First-principles data

## amorphous SiO₂ surface with an OH density of 4.1 nm⁻², reaction O-H* + Ta(NMe2)5 → O-Ta(NMe2)4* + HNMe2 (Ta(NMe2)5 = pentakis(dimethylamido)tantalum) at a full inhibitor layer of (dimethylamino)trimethylsilane (bound by SiMe3(NMe2) + H* → SiC3H9* + C2H7N; 2.8 per nm²), less one molecule per cell,, 1.45 nm² supercell, gas pressure 10 Pa
transition-state theory on r2SCAN+rVV10 results
remark: not checked against measurements; one patch of a glass that a learned potential made; the slab has a lower form; with estimated vibrations
Arrhenius parameter Ea for the rate constant from the adsorbed state at 250 °C: 0.66 eV
log10(A / s⁻¹) for the reaction from the adsorbed state at 250 °C: 11.3
log10(k/s⁻¹) from the adsorbed state at 250 °C: 5.0
decadic logarithm of the reverse reaction rate constant, k in s⁻¹, at 250 °C: 6.3
log10 of the reactive sticking probability at 250 °C: -9.0

## amorphous Al₂O₃ surface with an OH density of 7.2 nm⁻², reaction [C2H3O2]* + WCl5 → Cl* + [C2H3O2]WCl4* at a full inhibitor layer of acetic acid (bound by AcOH + OH* → C2H3O2* + H2O; 5.4 per nm²), less one molecule per cell,, 1.11 nm² supercell, gas pressure 10 Pa
transition-state theory on rev-vdW-DF2//r2SCAN+rVV10 results
remark: not checked against measurements; from a constrained structure, not a true saddle; one patch of a glass that a learned potential made; the reference layer relaxed to a lower form; the slab has a lower form; with estimated vibrations
Arrhenius parameter Ea for the rate constant from the adsorbed state at 400 °C: 1.85 eV
log10(k/s⁻¹) from the adsorbed state at 400 °C: -0.6
decadic logarithm of the reverse reaction rate constant, k in s⁻¹, at 400 °C: 8.1
log10(forward TOF / s⁻¹) at 400 °C, without the back reaction: -5.4

## clean (111) surface of copper, reaction HfCl4 → HfCl3* + Cl* at a full inhibitor layer of pyridine (bound by pyridine → C5H4N* + ½ H2; 4.7 per nm²), less one molecule per cell,, 1.48 nm² supercell, gas pressure 10 Pa
transition-state theory on rev-vdW-DF2//r2SCAN+rVV10 results
remark: not checked against measurements; from a constrained structure, not a true saddle; the inhibitors move aside, over an unknown barrier; the top may be a constrained point on the way into the layer; with estimated vibrations
Arrhenius parameter Ea for the rate constant from the adsorbed state at 250 °C: 0.21 eV
log10(k/s⁻¹) from the adsorbed state at 250 °C: 11.5
log10(forward TOF / s⁻¹) at 250 °C, without the back reaction: 2.5

## NH₂/NH-terminated amorphous Si₃N₄ (4.3 NH₂/nm², 4.3 NH/nm²), reaction N-H* + HfCl4 → N-HfCl3* + HCl at a full inhibitor layer of CF3COOH (bound by CF3COOH + NH2* → C2O2F3* + NH3; 3.4 per nm²), less one molecule per cell,, 1.16 nm² supercell, gas pressure 10 Pa
transition-state theory on HSE06-D3(BJ)//r2SCAN+rVV10 results
remark: not checked against measurements; its edge-sharing tetrahedra may be unusually reactive; one patch of a glass that a learned potential made; the slab has a lower form; with estimated vibrations
Arrhenius parameter Ea for the rate constant from the adsorbed state at 250 °C: 0.95 eV
log10(k/s⁻¹) from the adsorbed state at 250 °C: 4.0
decadic logarithm of the reverse reaction rate constant, k in s⁻¹, at 250 °C: 10.7
log10 of the reactive sticking probability at 250 °C: -3.8

## 2×1-reconstructed Si(100) with both atoms of each dimer terminated by one H apiece, reaction Si-H* + MoCl5 → Si-MoCl4* + HCl, 1.18 nm² supercell, gas pressure 10 Pa
transition-state theory on HSE06-D3(BJ)//r2SCAN+rVV10 results
remark: r2SCAN+rVV10 missed its lab check on sticking probabilities; with estimated vibrations
Arrhenius parameter Ea for the rate constant from the adsorbed state at 250 °C: 0.62 eV
log10(k/s⁻¹) from the adsorbed state at 250 °C: 6.4
decadic logarithm of the reverse reaction rate constant, k in s⁻¹, at 250 °C: 6.4
log10 of the reactive sticking probability at 250 °C: -1.5

## clean (110) surface of molybdenum, reaction RuCpEt(CO)2 → C9H9O2Ru* + H* (by C-H scission; RuCpEt(CO)2 = dicarbonyl(cyclopentadienyl)(ethyl)ruthenium), 1.12 nm² supercell, gas pressure 10 Pa
transition-state theory on r2SCAN+rVV10 results
remark: this method missed its lab check on sticking probabilities; with estimated vibrations
Arrhenius parameter Ea for the rate constant from the adsorbed state at 250 °C: 0.03 eV
log10(A / s⁻¹) for the reaction from the adsorbed state at 250 °C: 13.1
log10(k/s⁻¹) from the adsorbed state at 250 °C: 12.8
decadic logarithm of the reverse reaction rate constant, k in s⁻¹, at 250 °C: 4.8
log10 of the reactive sticking probability at 250 °C: 0.0

## clean (100) surface of TiN, reaction [C4H10O3Si]H* + MoCl5 → [C4H10O3Si]MoCl4* + HCl at a full inhibitor layer of butyltrihydroxysilane (bound by Si(nBu)(OH)3 → SiC4H11O3* + ½ H2; 5.6 per nm²), less one molecule per cell,, 1.78 nm² supercell, gas pressure 10 Pa
transition-state theory on rev-vdW-DF2//r2SCAN+rVV10 results
remark: not checked against measurements; the adsorbed precursor is ionized, so this holds only at about one per cell; with estimated vibrations
Arrhenius parameter Ea for the rate constant from the adsorbed state at 400 °C: 1.91 eV
log10(k/s⁻¹) from the adsorbed state at 400 °C: -3.5

## amorphous HfO₂ surface with an OH density of 6.7 nm⁻², reaction O-H* + HfCp2Cl2 → O-Hf(C5H5)2Cl* + HCl (HfCp2Cl2 = dichlorobis(cyclopentadienyl)hafnium), 1.19 nm² supercell, gas pressure 10 Pa
transition-state theory on rev-vdW-DF2//r2SCAN+rVV10 results
remark: this method missed its lab check on sticking probabilities; one patch of a glass that a learned potential made
Arrhenius parameter Ea for the rate constant from the adsorbed state at 250 °C: 0.74 eV
log10(k/s⁻¹) from the adsorbed state at 250 °C: 6.3
decadic logarithm of the reverse reaction rate constant, k in s⁻¹, at 250 °C: 11.1
log10 of the reactive sticking probability at 250 °C: -1.3

## clean (110) surface of tungsten, reaction Hf(NMe2)4 → C8H23HfN4* + H* (by C-H scission; Hf(NMe2)4 = tetrakis(dimethylamido)hafnium) at a full inhibitor layer of (diethylamino)trimethylsilane (bound by SiMe3(NEt2) → SiC7H18N* + ½ H2; 2.0 per nm²), less one molecule per cell,, 1.48 nm² supercell, gas pressure 10 Pa
transition-state theory on rev-vdW-DF2//r2SCAN+rVV10 results
remark: not checked against measurements; an unconfirmed saddle; with estimated vibrations
Arrhenius parameter Ea for the rate constant from the adsorbed state at 250 °C: 0.18 eV
log10(k/s⁻¹) from the adsorbed state at 250 °C: 11.4
decadic logarithm of the reverse reaction rate constant, k in s⁻¹, at 250 °C: 2.7
log10 of the reactive sticking probability at 250 °C: 0.0

## hydroxylated monoclinic ZrO2(-111), with 4.5 bridging OH per nm², reaction O-H* + MoCl5 → O-MoCl4* + HCl at a full inhibitor layer of bis(dimethylamino)dimethylsilane (bound by SiMe2(NMe2)2 + H* → SiC4H12N* + C2H7N; 2.3 per nm²), 1.33 nm² cell, gas at 10 Pa
transition-state theory on HSE06-D3(BJ)//r2SCAN+rVV10 results
remark: not checked against measurements; a structure isn't fully relaxed; from a constrained structure, not a true saddle; the reference layer relaxed to a lower form; with estimated vibrations
Arrhenius parameter Ea for the rate constant from the adsorbed state at 400 °C: 3.26 eV
log10(k/s⁻¹) from the adsorbed state at 400 °C: -12.0
log10 of the reactive sticking probability at 400 °C: -25.7

## clean (0001) surface of ruthenium, reaction HfCp(NMe2)3 → C11H22HfN3* + H* (by C-H scission; HfCp(NMe2)3 = (cyclopentadienyl)tris(dimethylamido)hafnium) at a full inhibitor layer of methanethiol (bound by MeSH → CH3S* + ½ H2; 6.3 per nm²), less one molecule per cell,, 1.57 nm² supercell, gas pressure 10 Pa
transition-state theory on rev-vdW-DF2//r2SCAN+rVV10 results
remark: not checked against measurements; the inhibitors move aside, over an unknown barrier; with estimated vibrations
Arrhenius parameter Ea for the rate constant from the adsorbed state at 250 °C: 0.59 eV
log10(k/s⁻¹) from the adsorbed state at 250 °C: 2.7
decadic logarithm of the reverse reaction rate constant, k in s⁻¹, at 250 °C: 8.8
log10 of the reactive sticking probability at 250 °C: -11.7

## clean (001) surface of C54-type TiSi₂, reaction HfCl4 → HfCl3* + Cl* at a full inhibitor layer of acetylacetone (enol) (bound by Hacac → C5H7O2* + H*; 2.6 per nm²), less one molecule per cell,, 1.57 nm² supercell, gas pressure 10 Pa
transition-state theory on r2SCAN+rVV10 results
remark: not checked against measurements; from a constrained structure, not a true saddle; the slab has a lower form; with estimated vibrations
Arrhenius parameter Ea for the rate constant from the adsorbed state at 250 °C: 0.39 eV
log10(A / s⁻¹) for the reaction from the adsorbed state at 250 °C: 13.1
log10(k/s⁻¹) from the adsorbed state at 250 °C: 9.4
decadic logarithm of the reverse reaction rate constant, k in s⁻¹, at 250 °C: 11.9
log10(forward TOF / s⁻¹) at 250 °C, without the back reaction: 4.1